Computed values

DFT-r2SCAN run on Ga8CoDy2 (101) (space group No. 123), Ga-terminated, with Dy beneath finished: work function φ = 3.4 eV
DFT-r2SCAN run on Al6CoSi2 (11-20) (space group No. 189), terminated by 2 Al, with CoSi2 beneath finished: work function φ = 4.3 eV
r2SCAN+rVV10 run on YbRbS2 (10-14) (space group No. 166), S-terminated, with RbYb beneath finished: work function φ = 4.6 eV
DFT-r2SCAN run on Sr5AgGa2 (space group I4/mcm), (110) surface, ending in Sr2Ag2 over 2 Sr finished: work function φ = 2.5 eV